According to DFT-PBEsol, NaBiS2 (sodium bismuth sulfide) (R-3m, no. 166) has a low-frequency dielectric constant of 39.

According to DFT-r2SCAN, CsBeCl3 (Cmc21, no. 36) has a low-frequency dielectric constant of 5.

According to SOGGA, MgGa2S4 (P-42m) has a low-frequency dielectric constant of 9.

At the DFT-r2SCAN level, 15R-ZnS (R3m) (-1.5% uniaxial strain along [1-100]) shows a low-frequency dielectric constant of 8. Experimentally, unstrained ZnS (phase not stated) has a static permittivity of 8.32 (298 K, component 11, clamped, at 10 kHz).

According to DFT-PBEsol, CsRbThPbS4 (P2/m, no. 10) has a low-frequency dielectric constant of 17.

At the DFT-PBEsol level, Ga2SSeTe (Cm, no. 8) (remark: doubtful) shows a low-frequency dielectric constant of 13.

According to DFT-PBEsol, KAg2YCl6 (R-3, no. 148) (at the lattice parameters of KAg2BiCl6) has a low-frequency dielectric constant of 8.

At the DFT-r2SCAN level, LaSeO3F (P-1, no. 2) (uniaxial strain ε = -1.5% along [001]) shows a low-frequency dielectric constant of 9.